Compound & Symmetry & Case & Theory & Remark & Result & measured \\
\hline
TeS & P3$_1$21 & (11-20) face & r²SCAN+rVV10 & - & surface energy σ 0.23 J m⁻² & - \\
LiMgAlS$_3$ & Cc & - & GW (G₀W₀@r²SCAN) & - & calculated electronic band gap 5.87 eV & - \\
CuHgSBr & P2$_1$/m & - & HSE06 & - & calculated E$_g$^dir 2.13 eV; ρ 5.92 g/cc; E$_{compound}$ − E$_{competing}$ phases 28 meV/atom & CuHgSBr (orthorhombic): density 6.62 g/cm³ (203 K, calculated from X-ray cell) \\
BaI$_2$ & P4$_2$/mnm & - & HSE06 & - & calculated E$_g$^dir 4.86 eV; calculated band gap in the presence of spin-orbit coupling 4.73 eV; ρ 3.79 g/cc; E$_{compound}$ − E$_{competing}$ phases 41 meV/atom & BaI2 (orthorhombic, Pnma): density 5.15 g/cm³ (298 K) \\
Pr$_2$CCl$_2$ & R-3m & - & r²SCAN+rVV10 & 4f moments left out & net magnetization 0.00 μB/atom & - \\
HgTiTeO6 & P312 & - & r²SCAN & - & volume 12.7 Å³/atom & - \\
ordered MgSn$_{0.5}$Ge$_{2.5}$Se$_6$ & P312 & - & r²SCAN & - & incompressibility 25 GPa & - \\
MnV2O4 & Fd-3m & - & SCAN, with faces that a learned potential relaxed and DFT didn't & - & formation energy of a 5 nm nanoparticle from MLIP-relaxed slabs (no DFT relaxation) -2.357 eV per atom & - \\
PtIrO$_4$ & Cmmm & (010) face & r²SCAN & - & surface energy σ 1.24 J m⁻² & - \\
Ge3Mo2O12 & P21/c & - & HSE06 & - & calculated E$_g$^dir 2.41 eV; calculated band gap in the presence of spin-orbit coupling 2.41 eV & - \\
Li$_3$Sb(OH)$_6$Cl$_2$ & P321 & - & r²SCAN+rVV10 & - & volume 11.2 Å³/atom & - \\
Na$_2$WO$_4$ & P-1 & - & r²SCAN & - & incompressibility 41 GPa & - \\
LaCuTeSe & P3m1 & - & r²SCAN+rVV10 & - & ρ 6.08 g/cc; E$_{compound}$ − E$_{competing}$ phases 103 meV/atom; cohesive energy per atom 4.69 eV per atom & - \\
CuZn$_2$Si$_4$BN$_8$ & Pmn2$_1$ & - & HSE06 & - & formation energy -0.78 eV per atom & - \\
NaTaPd6 & P4/mmm & - & the RPA on formation and cohesion (on r²SCAN's orbitals) & - & formation energy in the random phase approximation -0.34 eV per atom; cohesive energy E$_{coh}$ from ACFDT-RPA 4.15 eV per atom & - \\
BaLaZn3 & Cmcm & - & r²SCAN+rVV10 & - & G 10 GPa; Young modulus 26 GPa & - \\